Computed values

Compound	Symmetry	System	Functional	Remark	Result
rhombohedral CdSiN2	R3m, #160	(11-20) face, film thickness 6.3 Å	DFT-PBEsol	-	average nearest-neighbor distance ⟨d_NN⟩ 1.808 angstrom; z_max − z_min of the slab's atomic positions 5.620 angstrom; closest atom–atom distance 1.646 angstrom
trigonal Ge2Si3C3Sn2	P3m1, #156	-	WC	-	DOS within ~0.4 eV of E_F 0.084 states/eV per atom
alpha-platinum(IV) oxide	P-3m1, #164	isolated sheet, 1 ML	r2SCAN+D3(BJ)	-	ionization potential (IP) 7.33 eV
CrPAs	C2/m	-	DFT (r2SCAN)	-	DOS within ~0.2 eV of E_F 0.204 states/eV per atom
tetragonal InZrCN	P4/mmm, #123	(110) face, film thickness 9.3 Å	DFT-PBE	-	workfunction 3.54 eV
C11b CuZr2	-	(001) face, film thickness 16.6 Å	DFT (r2SCAN)	-	average nearest-neighbor distance ⟨d_NN⟩ 2.833 angstrom; z_max − z_min of the slab's atomic positions 14.45 angstrom; closest atom–atom distance 2.805 angstrom
monoclinic MnCo2ZnF8	Pm, #6	-	HSEsol	doubtful: it includes the strain energy of another functional's geometry	E_mix (ref. Co3ZnF8 and Mn3ZnF8, both P2/m) 1.955 meV/atom
FeB-type titanium monosilicide	-	Bi at the Si position (Bi(Si)), on 1 of 16 sublattice sites	RPBE	doubtful: it includes the strain energy of another functional's geometry	substitution energy E_sub 3.50 eV
trigonal TaSiC2	P3m1, #156	-	DFT-PBE	-	DOS within ~0.4 eV of E_F 0.308 states/eV per atom
monoclinic Pt3Se2Te4	Cm, #8	Bi at the Te position (Bi(Te)) (site 1 of 4), 4.17% Bi doping	DFT-PBE	-	DOS within ~0.4 eV of E_F 0.333 states/eV per atom
RbAuS	-	(100)-oriented film, t ≈ 10 Å, outermost Au atoms replaced with Tl	DFT-PBE	-	ionization potential (IP) 4.54 eV
Al6TeSe3S2	-	isolated sheet	DFT-PBEsol	doubtful	ionization potential (IP) 5.92 eV
2H-germanium	-	substitutional Sn impurity (Sn(Ge)), on 1 of 36 sublattice sites	GFN1-xTB (tight binding)	-	theoretical HOMO-LUMO gap 0.000 eV
magnesium sulphide	-	(001)-oriented film, t ≈ 10 Å, outermost Mg atoms replaced with Sr	DFT-PBEsol	doubtful	ionization potential (IP) 4.55 eV
rock salt zirconium mononitride	Fm-3m, #225	P at the N position (P(N)), on 1 of 16 sublattice sites	DFT-PBEsol	doubtful	substitution energy E_sub 3.32 eV
hexagonal Cu3Sn	P63/mmc, #194	neutral vacant Cu site (Vac(Cu)), simulation box of 24 atoms	DFT (LDA)	-	DOS within ~0.4 eV of E_F 0.284 states/eV per atom